At the LDA level, the (010) CuO3V surface (space group Cm) (thickness t = 6.3 Å) (remark: doubtful: it includes the strain energy of another functional's geometry) shows a surface energy of 1.02 J/m2.

At the HSE03 level, the (110) La3ScZn4 surface (space group P4/mmm) (thickness t = 4.9 Å) (remark: doubtful: it includes the strain energy of another functional's geometry) shows a surface energy of 0.88 J/m2.

At the r2SCAN+SOC level, the (100) TaZn8 surface (space group I4/mmm) (thickness t = 16.3 Å) (remark: doubtful: it includes the strain energy of another functional's geometry) shows a surface energy of 0.88 J/m2.

At the PBEsol level, the (110) surface of FeSi2 (space group Fm-3m) (9.4 Å film) shows a surface energy of 1.78 J/m2.

According to r2SCAN+D3(BJ), the (10-10) NSc3Zn surface (space group R-3c) (thickness t = 5.3 Å) (remark: doubtful: it includes the strain energy of another functional's geometry) has a surface energy of 2.05 J/m2.

According to PET-OMat-S (machine-learned potential), the (100) Co4Ir surface (space group I4/m) (thickness t = 8.4 Å) has a surface energy of 2.62 J/m2.

According to MEAM (force field), the (001) Ni5Pt2 surface (space group C2/m) (thickness t = 17.0 Å) has a surface energy of 1.84 J/m2.

At the LDA level, the (11-20) CHfNbSn surface (space group P63mc) (thickness t = 8.1 Å) (remark: doubtful: it includes the strain energy of another functional's geometry) shows a surface energy of 2.36 J/m2.

At the HSEsol level, the (100) NbO4Sr2 surface (space group I4/mmm) (thickness t = 4.0 Å) (remark: doubtful: it includes the strain energy of another functional's geometry) shows a surface energy of 0.89 J/m2.

At the r2SCAN+SOC level, the (010) surface of Zr2Mo3Si4 (space group P21/c) (10.1 Å film) (remark: doubtful: it includes the strain energy of another functional's geometry) shows a surface energy of 2.36 J/m2.

At the AM05 level, the (010) surface of BaScCuSe3 (space group P21/m) (6.0 Å film) (remark: doubtful: it includes the strain energy of another functional's geometry) shows a surface energy of 0.68 J/m2.

According to PET-MAD-S 1.6 (machine-learned potential), the (110) Cu2Nb3 surface (space group I4/mmm) (thickness t = 6.9 Å) has a surface energy of 2.03 J/m2.

According to r²SCAN, the (101) surface of Sc3Au2Cu (space group P4/mmm) (6.3 Å film) has a surface energy of 1.51 J/m2.

At the SevenNet-0 (machine-learned potential) level, the (11-20) Co3Fe surface (space group R-3m) (thickness t = 6.2 Å) shows a surface energy of 2.32 J/m2.

At the HSE06 level, the (010) Al5Fe6Mn surface (space group Cmmm) (thickness t = 6.0 Å) (remark: doubtful: it includes the strain energy of another functional's geometry) shows a surface energy of 1.31 J/m2.

At the mBEEF level, the (100) HgTe2Zn surface (space group Pmn21) (thickness t = 8.9 Å) (remark: doubtful: it includes the strain energy of another functional's geometry) shows a surface energy of 0.17 J/m2.

According to SevenNet-l3i5 (machine-learned potential), the (001) P5Sb surface (space group P21/m) (thickness t = 10.8 Å) has a surface energy of 0.22 J/m2.

At the PET-OMAD-S (machine-learned potential) level, the (100) surface of Ir3Zn (space group I4/mmm) (9.6 Å film) shows a surface energy of 2.60 J/m2.

According to TM, the (110) As2K surface (space group C2/m) (thickness t = 13.7 Å) (remark: doubtful: it includes the strain energy of another functional's geometry) has a surface energy of 0.56 J/m2.

According to MACE-MPA-0 (machine-learned potential), the (10-11) surface of Ta2W2Mo (space group R-3m) (11.3 Å film) has a surface energy of 3.61 J/m2.

According to MS0, the (100) surface of Ag2ZnSiO4 (space group I-4) (7.4 Å film) (remark: doubtful: it includes the strain energy of another functional's geometry) has a surface energy of 0.85 J/m2.

At the r²SCAN level, the (11-20) MAX-phase CGaNb2 surface (thickness t = 6.2 Å) shows a surface energy of 2.50 J/m2.

According to PET-MAD-S 1.6 (machine-learned potential), the (110) Mo5Ta4 surface (space group I4/mmm) (thickness t = 13.6 Å) has a surface energy of 2.76 J/m2.

According to LDA, the (10-11) Au3Ca2Y2 surface (space group R-3m) (thickness t = 8.5 Å) has a surface energy of 1.20 J/m2.

According to r2SCAN+rVV10, the (100) Al2OY4 surface (space group I4/mmm) (thickness t = 4.5 Å) has a surface energy of 1.23 J/m2.

At the r²SCAN level, the (11-20) Al2CuNi2 surface (space group P3m1) (thickness t = 5.9 Å) shows a surface energy of 1.73 J/m2.

According to PET-OMat-S (machine-learned potential), the (11-20) surface of Nb4SnC2S (space group P-6m2) (6.5 Å film) has a surface energy of 1.93 J/m2.

At the MACE-MPA-0 (machine-learned potential) level, the (010) surface of Hf2ZrRhAu2Al3 (space group Amm2) (11.6 Å film) shows a surface energy of 1.70 J/m2.

According to r²SCAN, the (110) surface of LiMoOsAl (space group F-43m) (8.5 Å film) has a surface energy of 2.43 J/m2.

According to rev-vdW-DF2, the (11-20) AuBaMgZn surface (space group R3m) (thickness t = 9.4 Å) (remark: doubtful: it includes the strain energy of another functional's geometry) has a surface energy of 0.70 J/m2.

According to HSE06, the (001) In3Pd2Sr2 surface (space group C2/m) (thickness t = 13.9 Å) (remark: doubtful: it includes the strain energy of another functional's geometry) has a surface energy of 0.88 J/m2.

At the HSE06 level, the (100) Al2Au2Y surface (space group I4/mmm) (thickness t = 8.2 Å) (remark: doubtful: it includes the strain energy of another functional's geometry) shows a surface energy of 1.36 J/m2.